At the r²SCAN level, AuBiSe2 (P3m1) (at 8 GPa) shows a density of states within about 0.2 eV of the Fermi energy of 0.677 states/eV per atom.